Computed values

Within PBEsol, orthorhombic ordered CuGa0.5Al0.5Se2 in Aem2, #39 is found to have an average volume per atom of 22 Å3/atom.